First-principles data

| formula | symmetry | method | bare intraband plasma frequency ħω_p [eV] | lowest plasmon frequency [eV] | total solar absorptance of an opaque surface [%] | visible light transmittance of a 10 nm film [%] | interband ε$_{2}$ averaged over 800–2500 nm |
|---|---|---|---|---|---|---|---|
| Cu$_{2}$NpGe$_{2}$ | No. 139 | r2SCAN meta-GGA | 3.86 | 15.76 | 46 | 26 | 28 |